Calculated properties

According to DFT-PBE, InGaAlSb3 (P3m1) has an enthalpy of formation of -0.14 eV/atom.